Relaxed structures from a DFT study of interstitial F in HfZrO4 (P-1)

They can include metastable forms and reference structures, such as a clean host or a free molecule. Learned potentials proposed many of the starting structures, and made any amorphous part.

A periodic cell (FHf12O48Zr12, charge +3), relaxed in r2SCAN with forces of up to 0.12 eV/Å left:
73
Lattice="-6.0065 5.1987 -5.2178 -6.0416 -5.2094 -5.2139 -3.3502 0.0228 10.493" pbc="T T T"
O -8.542 -0.935 -7.036
Zr -10.246 0.197 -6.702
Hf -7.401 -2.453 -6.308
Hf -7.352 2.766 -6.326
O -9.039 1.693 -6.007
O -10.911 -1.329 -5.314
O -6.272 -3.993 -5.104
O -11.361 1.243 -5.077
O -6.157 1.251 -5.136
O -8.089 3.449 -4.456
O -8.119 -1.78 -4.436
Hf -4.798 -2.922 -4.107
Hf -9.834 -2.845 -4.128
Hf -9.791 2.347 -4.117
Hf -4.787 2.546 -4.09
Zr -12.021 -0.276 -3.684
Zr -6.901 -0.262 -3.72
O -8.575 0.885 -3.391
O -10.409 -1.377 -2.697
O -5.269 -1.373 -2.749
O -5.348 3.872 -2.699
O -5.852 -3.868 -2.488
O -10.912 1.307 -2.466
O -5.709 1.342 -2.497
O -2.5 -0.913 -1.899
O -12.765 -1.03 -1.769
O -7.586 -0.913 -1.814
O -7.654 4.254 -1.796
Zr -4.271 0.108 -1.451
Zr -9.296 0.201 -1.492
Zr -14.405 0.192 -1.435
Hf -6.457 -2.424 -1.06
Hf -11.417 -2.355 -1.044
Hf -6.441 2.785 -1.047
O -3.054 1.661 -0.877
O -8.143 -3.506 -0.754
O -8.115 1.666 -0.724
O -9.978 -1.276 -0.064
O -4.871 -1.318 -0.086
O -10.477 1.272 0.147
O -5.355 1.23 0.152
O -12.384 -1.743 0.81
O -7.2 -1.71 0.815
O -7.209 3.469 0.805
Hf -8.852 -2.825 1.137
Hf -8.88 2.327 1.134
Zr -0.96 -0.229 1.526
Zr -11.188 -0.222 1.555
Zr -6.002 -0.235 1.588
O -2.635 0.86 1.815
O -7.704 -4.327 1.89
O -12.895 0.879 1.872
O -7.696 0.914 1.96
O -9.586 -1.39 2.541
O -4.435 -1.39 2.53
O -9.486 3.804 2.552
O -10.026 -3.907 2.782
O -10.073 1.312 2.766
O -4.899 1.344 2.786
O -6.782 -0.988 3.471
Zr -8.566 0.066 3.709
Zr -3.321 0.196 3.747
Hf -5.523 -2.472 4.112
O -7.243 -3.512 4.536
O -7.054 1.497 4.603
O -9.158 -1.361 5.159
O -4.06 -1.3 5.169
O -9.1 3.891 5.158
O -4.377 1.301 5.402
O -6.852 0.377 5.5
F -6.291 -1.846 6.155
Zr -4.89 -0.204 6.827
O -6.771 0.926 6.892

A periodic cell (FHf12O48Zr12, charge +2, atomic moments summing to 0.9 μB), relaxed in r2SCAN with forces of up to 0.23 eV/Å left:
73
Lattice="-6.0065 5.1987 -5.2178 -6.0416 -5.2094 -5.2139 -3.3502 0.0228 10.493" pbc="T T T"
O -8.547 -0.959 -7.032
Zr -10.238 0.187 -6.697
Hf -7.395 -2.46 -6.296
Hf -7.321 2.773 -6.319
O -9.014 1.666 -5.991
O -10.905 -1.328 -5.296
O -6.273 -4.02 -5.094
O -11.357 1.241 -5.077
O -6.138 1.221 -5.116
O -8.109 -1.772 -4.41
O -8.082 3.437 -4.442
Hf -9.808 -2.862 -4.092
Hf -4.805 -2.934 -4.106
Hf -9.784 2.348 -4.124
Hf -4.705 2.414 -4.044
Zr -12.018 -0.273 -3.676
Zr -6.888 -0.262 -3.71
O -8.579 0.878 -3.391
O -10.397 -1.365 -2.688
O -5.294 -1.4 -2.739
O -5.313 3.818 -2.693
O -5.842 -3.9 -2.48
O -10.906 1.31 -2.468
O -5.793 1.318 -2.469
O -2.51 -0.952 -1.856
O -12.754 -1 -1.771
O -7.596 -0.914 -1.795
O -7.636 4.253 -1.776
Zr -9.28 0.218 -1.486
Zr -4.229 0.171 -1.482
Zr -14.436 0.166 -1.443
Hf -6.44 -2.421 -1.07
Hf -11.4 -2.326 -1.056
Hf -6.433 2.782 -1.037
O -8.137 -3.512 -0.746
O -3.013 1.644 -0.733
O -8.141 1.708 -0.722
O -4.865 -1.321 -0.096
O -9.952 -1.249 -0.058
O -5.35 1.247 0.154
O -10.491 1.285 0.161
O -12.356 -1.734 0.795
O -7.2 -1.714 0.788
O -7.217 3.476 0.823
Hf -8.852 -2.832 1.146
Hf -8.907 2.363 1.155
Zr -0.92 -0.278 1.539
Zr -5.988 -0.247 1.541
Zr -11.186 -0.231 1.555
O -7.693 -4.315 1.893
O -2.604 0.848 1.85
O -12.875 0.895 1.887
O -7.712 0.884 1.905
O -9.593 -1.388 2.54
O -4.427 -1.385 2.526
O -9.534 3.845 2.537
O -10.033 -3.895 2.79
O -10.062 1.327 2.774
O -4.899 1.337 2.793
O -6.832 -1.105 3.345
Zr -8.56 0.061 3.692
Zr -3.317 0.191 3.76
Hf -5.519 -2.493 4.107
O -7.242 -3.534 4.547
O -7.1 1.639 4.477
O -6.847 0.366 5.025
O -9.16 -1.381 5.154
O -4.116 -1.277 5.168
O -9.074 3.862 5.164
O -4.385 1.338 5.403
F -6.373 -1.771 6.112
Zr -5.063 -0.112 6.824
O -6.758 1.021 7.198

A periodic cell (FHf12O48Zr12, charge +3), relaxed in r2SCAN with forces of up to 0.26 eV/Å left:
73
Lattice="-6.0065 5.1987 -5.2178 -6.0416 -5.2094 -5.2139 -3.3502 0.0228 10.493" pbc="T T T"
O -8.494 -0.864 -6.977
Zr -10.211 0.178 -6.695
Hf -7.347 2.841 -6.307
Hf -7.358 -2.382 -6.243
O -9.048 1.727 -5.968
O -10.934 -1.252 -5.271
O -6.273 -3.895 -5.072
O -11.381 1.306 -5.062
O -6.271 1.297 -5.089
O -8.081 3.469 -4.392
O -8.069 -1.699 -4.285
Hf -9.8 -2.735 -4.075
Hf -9.755 2.386 -4.086
Zr -12.089 -0.194 -3.652
Zr -6.874 -0.121 -3.704
O -8.647 0.857 -3.313
O -5.429 -1.364 -2.667
O -10.488 -1.293 -2.655
O -5.314 3.846 -2.694
O -5.801 -3.891 -2.473
O -10.999 1.426 -2.451
O -5.872 1.349 -2.431
O -2.56 -0.883 -1.785
O -12.815 -0.841 -1.759
O -7.6 4.377 -1.754
O -7.676 -0.869 -1.492
Zr -4.236 0.267 -1.461
Zr -9.541 0.325 -1.436
Hf -6.334 -2.559 -1.08
Hf -6.467 2.848 -1.043
O -8.246 1.838 -0.779
O -8.148 -3.41 -0.718
O -3.03 1.782 -0.748
O -10.093 -1.239 -0.051
O -7.584 -0.368 -0.126
O -4.929 -1.278 -0.041
O -10.555 1.349 0.174
O -5.328 1.341 0.172
O -7.361 -1.522 0.773
O -7.251 3.529 0.845
O -12.379 -1.695 0.867
Hf -9.013 2.554 1.081
Hf -9.091 -2.819 1.164
Zr -0.899 -0.209 1.526
Zr -11.171 -0.176 1.588
Zr -5.796 -0.13 1.595
O -2.624 0.912 1.845
F -7.649 1.043 1.849
O -7.758 -4.168 1.866
O -12.855 0.944 1.897
O -4.387 -1.307 2.543
O -9.605 3.936 2.538
O -9.554 -1.308 2.554
O -10.126 -3.795 2.796
O -9.957 1.397 2.757
O -4.918 1.396 2.776
O -6.781 -0.847 3.334
Zr -8.515 -4.923 3.773
Zr -8.504 0.224 3.81
Zr -3.286 0.279 3.765
Hf -5.643 -2.312 4.178
Hf -5.613 2.866 4.188
O -7.319 -3.416 4.493
O -7.291 1.738 4.47
O -9.133 -1.209 5.188
O -4.045 -1.224 5.161
O -9.136 3.964 5.156
O -4.496 1.322 5.385
O -6.394 -1.635 6.039
Hf -8.048 -2.785 6.381
Hf -8.04 2.457 6.37
Zr -5.207 -0.158 6.805
O -6.915 0.939 7.123

A periodic cell (FHf24O96Zr24, charge +3), relaxed in r2SCAN:
145
Lattice="4.2063 -10.4216 -5.2528 -4.2767 -10.3946 5.2606 -6.9153 -0.0147 -10.4522" pbc="T T T"
Zr -3.629 -10.716 -14.168
O -2.528 -9.087 -12.971
O -4.37 -11.459 -12.266
O -4.27 -6.094 -12.269
Zr -0.879 -10.177 -11.992
Hf -2.986 -12.755 -11.55
Hf -3.157 -7.633 -11.541
O -4.848 -8.724 -11.258
O -4.67 -14.108 -11.128
O -6.775 -16.973 -10.565
O -6.712 -11.72 -10.563
O -1.547 -11.674 -10.565
O -6.692 -6.514 -10.56
O -6.683 -1.315 -10.551
O -2.042 -9.142 -10.35
O -4.462 -15.236 -10.246
O -3.936 -12.166 -9.677
O -3.893 -6.968 -9.66
F -3.91 -17.445 -9.555
Hf -0.473 -8.055 -9.367
Hf -5.608 -8.036 -9.372
Hf -5.583 -2.843 -9.365
Hf -5.765 -18.522 -9.34
Hf -5.747 -13.038 -9.32
Zr -7.876 -15.853 -8.934
Zr -2.495 -15.81 -8.897
Zr -7.913 -10.603 -8.925
Zr -2.714 -10.637 -8.924
Zr -2.699 -5.45 -8.929
Zr -7.824 -5.44 -8.913
O -4.395 -14.703 -8.85
O 0.7 -9.549 -8.669
O -4.447 -9.552 -8.647
O -4.421 -4.354 -8.649
O -6.239 -16.974 -7.974
O -1.137 -11.807 -7.956
O -1.115 -6.592 -7.964
O -6.305 -11.715 -7.933
O -6.253 -6.573 -7.94
O -6.195 -1.355 -7.93
O -1.61 -14.309 -7.727
O -6.666 -14.238 -7.728
O -6.758 -9.053 -7.724
O -1.618 -9.091 -7.728
O -6.708 -3.846 -7.686
O -3.455 -16.487 -7.119
O 1.696 -11.329 -7.056
O -8.585 -11.284 -6.997
O -3.446 -11.31 -7.028
O -8.596 -6.165 -7.011
O -3.419 -6.108 -7.019
Zr -0.031 -10.229 -6.752
Zr -5.227 -15.473 -6.682
Zr -5.147 -10.189 -6.726
Zr -5.112 -4.987 -6.736
Hf -7.362 -7.658 -6.359
Hf -2.283 -18.013 -6.318
Hf -7.417 -12.798 -6.275
Hf -2.27 -12.821 -6.314
Hf -2.229 -7.617 -6.313
O -4.008 -13.915 -6.127
O -3.998 -19.064 -6.022
O -9.103 -13.894 -5.993
O -3.967 -8.679 -6.025
O 1.151 -8.715 -6.024
O -3.924 -3.46 -6.039
O -9.099 -8.668 -5.949
O -5.849 -16.902 -5.322
O -0.721 -16.902 -5.348
O -5.833 -11.696 -5.335
O -0.697 -11.715 -5.341
O -5.884 -6.489 -5.305
O -0.67 -6.506 -5.345
O -6.312 -14.357 -5.097
O -1.167 -14.344 -5.12
O -1.165 -9.154 -5.111
O -6.3 -9.123 -5.108
O -6.189 -3.89 -5.073
O -1.129 -3.938 -5.12
O -3.06 -17.336 -4.452
O 2.099 -12.159 -4.459
O -3.03 -12.178 -4.446
O -8.148 -12.149 -4.393
O 2.124 -6.964 -4.429
O -3.001 -6.947 -4.425
O -2.945 -1.732 -4.434
Hf -4.754 -13.228 -4.143
Hf 0.392 -13.239 -4.136
Hf -4.684 -8.058 -4.134
Hf 0.404 -8.047 -4.133
Hf -4.62 -2.798 -4.116
Zr -1.88 -15.83 -3.732
Zr -1.821 -10.659 -3.714
Zr -6.951 -10.628 -3.685
Zr -1.784 -5.444 -3.714
O -3.59 -14.743 -3.444
O -3.548 -9.558 -3.427
O 1.596 -9.557 -3.414
O -8.681 -9.501 -3.391
O -3.514 -4.334 -3.406
O 1.597 -14.691 -3.334
O -0.272 -16.97 -2.742
O -5.366 -11.773 -2.725
O -0.243 -11.792 -2.724
O -5.295 -6.573 -2.712
O -0.203 -6.576 -2.727
O -0.762 -19.461 -2.489
O -5.873 -14.264 -2.481
O -0.767 -14.288 -2.501
O -0.719 -9.075 -2.497
O -5.851 -9.045 -2.486
O -0.683 -3.861 -2.499
O -2.572 -16.507 -1.803
O -7.657 -11.266 -1.767
O -2.548 -11.305 -1.797
O -2.505 -6.1 -1.797
Zr 0.732 -15.531 -1.577
Zr -4.3 -15.4 -1.501
Zr -4.27 -10.191 -1.501
Zr 0.858 -10.201 -1.536
Zr -4.192 -4.992 -1.466
Zr 0.885 -4.999 -1.517
Hf -1.45 -18.033 -1.082
Hf -6.479 -12.791 -1.073
Hf -1.403 -12.819 -1.096
Hf -1.345 -7.603 -1.081
Hf -1.324 -2.399 -1.087
O -3.085 -13.899 -0.785
O -3.063 -8.686 -0.779
O -3.022 -3.503 -0.752
O -4.909 -11.682 -0.091
O -0.33 -19.582 0.137
O -0.195 -14.332 0.093
O -5.404 -9.114 0.13
O -0.264 -9.143 0.114
O -0.236 -3.941 0.131
O -2.107 -12.154 0.816
O -2.127 -6.904 0.803
Hf -3.846 -13.222 1.115
Hf -3.837 -8.006 1.086
Zr -6.043 -10.615 1.554
O -2.644 -14.718 1.825
O -2.667 -9.492 1.844
O -4.462 -11.752 2.533
Zr -3.394 -10.182 3.754

A periodic cell (FHf24O96Zr24, charge +2, atomic moments summing to 0.9 μB), relaxed in r2SCAN:
145
Lattice="4.2063 -10.4216 -5.2528 -4.2767 -10.3946 5.2606 -6.9153 -0.0147 -10.4522" pbc="T T T"
Zr -3.637 -10.703 -14.18
O -2.534 -9.084 -12.978
O -4.347 -11.406 -12.275
O -4.299 -6.097 -12.271
Zr -0.883 -10.154 -11.992
Hf -2.977 -12.724 -11.566
Hf -3.147 -7.607 -11.548
O -4.724 -13.97 -11.262
O -4.847 -8.713 -11.264
O -4.463 -15.238 -10.714
O -6.787 -16.979 -10.575
O -6.694 -11.731 -10.557
O -1.528 -11.649 -10.571
O -6.699 -6.509 -10.573
O -6.689 -1.307 -10.562
O -2.051 -9.13 -10.356
O -3.912 -12.144 -9.704
O -3.901 -6.953 -9.665
F -3.995 -17.366 -9.61
Hf -5.601 -8.038 -9.383
Hf -0.486 -8.034 -9.374
Hf -5.589 -2.835 -9.373
Hf -5.782 -18.511 -9.344
Hf -5.664 -13.162 -9.279
Zr -7.823 -5.445 -8.954
Zr -7.876 -15.848 -8.932
Zr -2.679 -15.711 -8.906
Zr -7.871 -10.637 -8.934
Zr -2.715 -10.633 -8.937
Zr -2.7 -5.439 -8.94
O 0.691 -9.537 -8.669
O -4.433 -4.344 -8.652
O -4.444 -9.545 -8.647
O -4.388 -14.591 -8.532
O -6.27 -16.978 -7.972
O -1.136 -11.785 -7.957
O -6.259 -6.575 -7.954
O -1.123 -6.575 -7.962
O -6.27 -11.759 -7.932
O -6.188 -1.345 -7.946
O -6.763 -14.256 -7.706
O -1.626 -14.277 -7.726
O -6.745 -9.071 -7.724
O -1.628 -9.072 -7.73
O -6.727 -3.85 -7.69
O -3.48 -16.514 -7.088
O -8.654 -6.279 -7.133
O -8.571 -11.287 -7.009
O -3.448 -11.312 -7.028
O 1.692 -11.309 -7.049
O -3.434 -6.098 -7.025
Zr -0.045 -10.216 -6.757
Zr -5.195 -15.394 -6.705
Zr -5.144 -10.195 -6.723
Zr -5.131 -4.983 -6.731
Hf -7.355 -7.675 -6.371
Hf -2.286 -17.992 -6.331
Hf -7.414 -12.796 -6.275
Hf -2.272 -12.809 -6.294
Hf -2.249 -7.604 -6.314
O -3.995 -19.064 -6.011
O -9.116 -13.881 -5.995
O -3.972 -13.91 -5.983
O -3.991 -8.659 -6.025
O 1.139 -8.703 -6.032
O -3.936 -3.456 -6.037
O -9.093 -8.688 -5.942
O -0.724 -16.901 -5.36
O -5.856 -16.89 -5.323
O -5.836 -11.678 -5.322
O -0.699 -11.706 -5.336
O -5.949 -6.457 -5.318
O -0.685 -6.499 -5.343
O -6.318 -14.327 -5.086
O -1.174 -14.343 -5.116
O -6.314 -9.106 -5.101
O -1.177 -9.143 -5.113
O -1.135 -3.928 -5.121
O -6.207 -3.847 -5.078
O 2.103 -12.172 -4.451
O -3.061 -17.331 -4.44
O -8.163 -12.13 -4.394
O -3.029 -12.144 -4.417
O 2.118 -6.968 -4.431
O -3.025 -6.925 -4.431
O -2.954 -1.726 -4.43
Hf -4.748 -13.22 -4.115
Hf 0.39 -13.244 -4.141
Hf -4.723 -8.011 -4.122
Hf 0.399 -8.042 -4.136
Hf -4.64 -2.791 -4.111
Zr -1.886 -15.83 -3.73
Zr -6.959 -10.618 -3.685
Zr -1.827 -10.639 -3.701
Zr -1.797 -5.433 -3.715
O -3.583 -14.729 -3.403
O 1.579 -14.731 -3.383
O 1.581 -9.562 -3.43
O -8.671 -9.463 -3.382
O -3.558 -9.523 -3.425
O -3.518 -4.316 -3.412
O -0.292 -16.979 -2.753
O -5.376 -11.75 -2.712
O -0.238 -11.788 -2.722
O -0.219 -6.571 -2.733
O -5.363 -6.525 -2.735
O -0.755 -19.463 -2.493
O -5.88 -14.25 -2.472
O -0.765 -14.279 -2.497
O -0.718 -9.07 -2.495
O -5.858 -9.028 -2.485
O -0.698 -3.853 -2.503
O -2.575 -16.5 -1.791
O -7.668 -11.257 -1.771
O -2.542 -11.29 -1.783
O -2.526 -6.098 -1.808
Zr 0.726 -15.534 -1.592
Zr -4.3 -15.388 -1.489
Zr -4.275 -10.183 -1.505
Zr 0.861 -10.207 -1.521
Zr -4.229 -4.991 -1.493
Zr 0.88 -4.987 -1.529
Hf -1.455 -18.033 -1.086
Hf -6.494 -12.78 -1.068
Hf -1.378 -12.807 -1.083
Hf -1.352 -7.6 -1.094
Hf -1.339 -2.394 -1.092
O -3.08 -13.887 -0.779
O -3.069 -8.68 -0.789
O -3.046 -3.486 -0.775
O -4.918 -11.677 -0.091
O -0.337 -19.577 0.126
O -0.19 -14.347 0.104
O -5.401 -9.115 0.132
O -0.263 -9.144 0.114
O -0.244 -3.932 0.117
O -2.111 -12.152 0.818
O -2.132 -6.908 0.774
Hf -3.849 -13.215 1.11
Hf -3.832 -8.018 1.082
Zr -6.054 -10.606 1.553
O -2.665 -14.724 1.816
O -2.649 -9.501 1.829
O -4.47 -11.749 2.527
Zr -3.382 -10.184 3.738

A periodic cell (FHf24O96Zr24, charge +3), relaxed in r2SCAN with forces of up to 0.12 eV/Å left:
145
Lattice="4.2063 -10.4216 -5.2528 -4.2767 -10.3946 5.2606 -6.9153 -0.0147 -10.4522" pbc="T T T"
Zr -3.6 -10.648 -14.18
O -2.509 -9.059 -12.975
O -4.313 -6.1 -12.266
O -4.301 -11.294 -12.228
Zr -0.921 -10.201 -12.01
Hf -3.141 -7.593 -11.571
Hf -3.148 -12.82 -11.535
O -4.876 -13.866 -11.238
O -4.836 -8.695 -11.232
O -6.739 -16.89 -10.567
O -6.735 -11.7 -10.562
O -1.583 -11.688 -10.583
O -6.697 -6.511 -10.555
O -6.697 -1.293 -10.569
O -2.041 -9.142 -10.363
O -3.948 -17.358 -9.659
O -3.881 -12.146 -9.553
O -3.891 -6.983 -9.647
Hf -5.673 -18.433 -9.364
Hf -5.633 -13.208 -9.352
Hf -5.609 -8.033 -9.352
Hf -0.466 -8.014 -9.396
Hf -5.618 -2.827 -9.365
Zr -2.772 -15.847 -8.951
Zr -2.673 -10.571 -9.002
Zr -7.862 -15.821 -8.925
Zr -7.885 -10.638 -8.945
Zr -2.733 -5.471 -8.942
Zr -7.825 -5.442 -8.933
O 0.653 -9.557 -8.671
O -4.447 -4.352 -8.665
O -4.462 -14.728 -8.641
O -4.447 -9.582 -8.598
O -1.119 -6.58 -7.972
O -6.278 -16.957 -7.949
O -1.235 -11.815 -7.949
O -6.276 -11.737 -7.944
O -6.255 -6.569 -7.941
O -6.226 -1.358 -7.949
O -1.599 -14.331 -7.754
O -6.766 -14.242 -7.718
O -1.656 -9.091 -7.715
O -6.802 -9.039 -7.717
O -6.745 -3.846 -7.712
O -3.457 -16.495 -7.026
O -8.591 -11.288 -7.02
O 1.661 -11.317 -7.046
O -8.566 -6.064 -7.009
O -3.425 -6.083 -7.016
O -3.469 -11.321 -6.759
Zr -0.026 -10.188 -6.753
Zr -5.162 -4.981 -6.757
Zr -5.189 -15.404 -6.747
Zr -5.341 -10.136 -6.724
Hf -2.147 -13.021 -6.359
Hf -2.281 -18.014 -6.329
Hf -7.452 -12.803 -6.313
Hf -7.448 -7.572 -6.306
Hf -2.264 -7.597 -6.321
O 1.168 -8.675 -6.062
O -4.033 -8.629 -6.059
O -3.992 -19.082 -6.03
O -9.146 -13.879 -6.004
O -3.958 -13.873 -6.002
O -9.132 -8.665 -6.015
O -3.967 -3.46 -6.041
O -0.716 -16.91 -5.357
O -3.387 -10.826 -5.383
O -0.69 -6.479 -5.353
O -5.853 -16.9 -5.331
O -5.888 -11.704 -5.332
O -0.745 -11.728 -5.32
O -5.83 -6.49 -5.323
O -6.339 -14.36 -5.109
O -1.181 -14.348 -5.124
O -6.339 -9.122 -5.1
O -1.12 -9.12 -5.102
O -6.276 -3.928 -5.098
O -1.147 -3.923 -5.132
O -3.165 -11.985 -4.494
O 2.14 -6.928 -4.46
O -3.041 -17.337 -4.429
O -8.168 -12.161 -4.388
O 2.116 -12.154 -4.439
O -3.01 -6.979 -4.411
O -2.998 -1.742 -4.425
Hf 0.455 -7.995 -4.158
Hf -4.793 -7.917 -4.193
Hf -4.894 -13.288 -4.119
Hf 0.446 -13.254 -4.147
Hf -4.695 -2.83 -4.149
Zr -1.849 -15.843 -3.692
Zr -6.99 -10.64 -3.686
Zr -1.592 -10.594 -3.664
Zr -1.786 -5.438 -3.723
O 1.567 -14.752 -3.435
O -3.543 -14.622 -3.416
O -8.684 -9.516 -3.405
F -3.458 -9.454 -3.425
O 1.575 -9.538 -3.429
O -3.524 -4.352 -3.442
O -0.268 -16.966 -2.736
O -5.363 -11.772 -2.723
O -0.182 -11.769 -2.73
O -5.373 -6.556 -2.727
O -0.215 -6.585 -2.729
O -0.78 -19.462 -2.502
O -5.91 -14.265 -2.491
O -0.742 -14.244 -2.506
O -5.747 -9.065 -2.515
O -0.721 -9.086 -2.488
O -0.72 -3.868 -2.507
O -2.567 -11.316 -1.916
O -2.585 -16.484 -1.809
O -7.664 -11.264 -1.768
O -2.511 -6.116 -1.805
Zr -4.297 -15.375 -1.502
Zr 0.835 -15.372 -1.51
Zr 0.913 -10.188 -1.48
Zr -4.196 -5.042 -1.519
Zr 0.868 -4.993 -1.521
Zr -4.304 -10.233 -1.441
Hf -1.387 -17.991 -1.092
Hf -6.529 -12.797 -1.055
Hf -1.389 -12.806 -1.078
Hf -1.348 -7.613 -1.062
Hf -1.338 -2.396 -1.092
O -3.097 -13.879 -0.777
O -3.072 -8.719 -0.812
O -3.073 -3.474 -0.799
O -4.952 -11.677 -0.087
O -0.32 -19.53 0.12
O -0.294 -14.31 0.117
O -5.414 -9.131 0.134
O -0.254 -9.127 0.124
O -0.269 -3.931 0.112
O -2.17 -12.107 0.775
O -2.122 -6.942 0.8
Hf -3.857 -13.228 1.117
Hf -3.841 -8.014 1.103
Zr -6.084 -10.62 1.562
O -2.677 -14.714 1.825
O -2.681 -9.52 1.81
O -4.507 -11.761 2.526
Zr -3.406 -10.173 3.732

A periodic cell (FHf12O48Zr12, charge +2, atomic moments summing to 0.9 μB), relaxed in r2SCAN with forces of up to 0.16 eV/Å left:
73
Lattice="-6.0065 5.1987 -5.2178 -6.0416 -5.2094 -5.2139 -3.3502 0.0228 10.493" pbc="T T T"
O -8.515 -0.925 -7.063
Zr -10.212 0.152 -6.754
Hf -7.35 2.785 -6.353
Hf -7.353 -2.424 -6.332
O -9.053 1.675 -6.01
O -10.923 -1.281 -5.338
O -6.257 1.254 -5.15
O -6.267 -3.949 -5.131
O -11.399 1.287 -5.107
O -8.097 -1.715 -4.464
O -8.098 3.443 -4.453
Hf -9.785 -2.792 -4.147
Hf -9.776 2.355 -4.125
Zr -6.878 -0.202 -3.802
Zr -12.07 -0.24 -3.706
O -8.619 0.842 -3.369
O -5.426 -1.399 -2.733
O -10.476 -1.348 -2.729
O -5.309 3.799 -2.75
O -5.807 -3.915 -2.51
O -10.948 1.344 -2.479
O -5.863 1.29 -2.494
F -7.767 -1.114 -1.927
O -2.561 -0.951 -1.846
O -12.806 -0.909 -1.818
O -7.608 4.301 -1.826
Zr -14.508 0.212 -1.495
Zr -9.444 0.242 -1.479
Zr -4.24 0.207 -1.518
Hf -6.368 -2.558 -1.129
Hf -6.445 2.799 -1.098
O -8.153 -3.48 -0.757
O -8.174 1.718 -0.802
O -3.016 1.708 -0.821
O -10.072 -1.32 -0.127
O -4.963 -1.303 -0.112
O -10.5 1.266 0.118
O -5.309 1.319 0.113
O -7.61 -0.414 0.32
O -12.368 -1.748 0.811
O -7.332 -1.711 0.811
O -7.242 3.515 0.762
Hf -9.101 -2.909 1.118
Hf -8.949 2.432 1.075
Zr -0.893 -0.258 1.474
Zr -11.168 -0.232 1.522
Zr -5.872 -0.114 1.577
O -7.759 -4.247 1.823
O -12.871 0.881 1.83
O -2.59 0.891 1.798
O -7.62 1.065 1.922
O -9.566 -1.377 2.485
O -4.394 -1.364 2.495
O -9.586 3.853 2.497
O -10.121 -3.879 2.74
O -10.032 1.335 2.722
O -4.881 1.357 2.733
O -6.761 -0.906 3.354
Zr -8.477 0.209 3.724
Zr -3.291 0.202 3.712
Hf -5.601 -2.38 4.127
Hf -5.591 2.817 4.125
O -7.295 -3.491 4.442
O -7.271 1.696 4.449
O -9.122 -1.278 5.118
O -4.026 -1.293 5.105
O -9.131 3.91 5.112
O -4.506 1.242 5.328
O -6.368 -1.727 6.002
Hf -8.048 -2.834 6.315
Hf -8.028 2.391 6.328
Zr -5.189 -0.249 6.748
O -6.898 0.869 7.058

A periodic cell (FHf12O48Zr12, charge +3), relaxed in HSE06 with forces of up to 0.27 eV/Å left:
73
Lattice="-6.0065 5.1987 -5.2178 -6.0416 -5.2094 -5.2139 -3.3502 0.0228 10.493" pbc="T T T"
O -8.555 -0.936 -7.047
Zr -10.244 0.194 -6.707
Hf -7.404 -2.452 -6.309
Hf -7.356 2.769 -6.325
O -9.044 1.685 -6.004
O -10.915 -1.32 -5.314
O -6.273 -4 -5.1
O -11.356 1.233 -5.075
O -6.16 1.248 -5.139
O -8.083 3.462 -4.46
O -8.116 -1.767 -4.441
Hf -4.795 -2.925 -4.104
Hf -9.833 -2.845 -4.125
Hf -9.787 2.348 -4.114
Hf -4.791 2.551 -4.09
Zr -12.027 -0.273 -3.68
Zr -6.903 -0.259 -3.716
O -8.561 0.889 -3.379
O -10.426 -1.368 -2.698
O -5.285 -1.365 -2.747
O -5.361 3.881 -2.696
O -5.841 -3.877 -2.487
O -10.898 1.304 -2.467
O -5.69 1.33 -2.497
O -2.505 -0.897 -1.905
O -12.777 -1.021 -1.779
O -7.606 -0.919 -1.834
O -7.67 4.25 -1.81
Zr -9.295 0.199 -1.5
Zr -4.267 0.104 -1.446
Zr -14.403 0.196 -1.44
Hf -6.458 -2.419 -1.063
Hf -6.444 2.786 -1.051
Hf -11.429 -2.351 -1.043
O -3.064 1.656 -0.87
O -8.141 -3.519 -0.748
O -8.115 1.648 -0.718
O -9.982 -1.272 -0.069
O -4.869 -1.309 -0.09
O -10.474 1.259 0.147
O -5.353 1.223 0.156
O -12.38 -1.729 0.806
O -7.198 -1.694 0.802
O -7.208 3.483 0.798
Hf -8.85 -2.826 1.138
Hf -8.879 2.321 1.131
Zr -0.962 -0.228 1.535
Zr -11.193 -0.219 1.558
Zr -6.007 -0.236 1.593
O -2.619 0.869 1.833
O -7.689 -4.321 1.905
O -12.885 0.877 1.885
O -7.684 0.916 1.977
O -9.596 -1.377 2.542
O -4.446 -1.375 2.53
O -9.494 3.811 2.551
O -10.018 -3.917 2.78
O -10.063 1.302 2.762
O -4.889 1.336 2.792
O -6.8 -1.002 3.444
Zr -8.567 0.062 3.702
Zr -3.317 0.196 3.744
Hf -5.524 -2.472 4.106
O -7.247 -3.518 4.543
O -7.052 1.461 4.641
O -9.161 -1.349 5.162
O -4.061 -1.293 5.169
O -9.098 3.9 5.152
O -4.367 1.287 5.403
O -6.845 0.383 5.51
F -6.271 -1.844 6.177
Zr -4.885 -0.207 6.828
O -6.767 0.909 6.841
